Computed values

| Compound | System | Method | Remark | Result |
|---|---|---|---|---|
| V_O with 2 N substituting for 2 adjacent O, near the amorphous SiO2/amorphous InGaZnO4 interface | 0.3 Å into the amorphous SiO2 from interface 1 | HISS | one site in one model; a metastable level in HSE06; the same calculation in HSE06 missed its lab check | (-1/-2) charge transition level above the a-InGaZnO4 VBM 3.02 eV |
| Al on Ga's site near the interface of amorphous Al2O3 on amorphous InGaZnO4 | 2.2 Å into the amorphous InGaZnO4 from interface 1, at a site bonded to 5 O | TASK | one site in one model; one charge is only metastable; includes a wider rearrangement of the stack; the same calculation in HSE06 missed its lab check | (+1/0) charge transition level above the a-InGaZnO4 VBM -0.32 eV |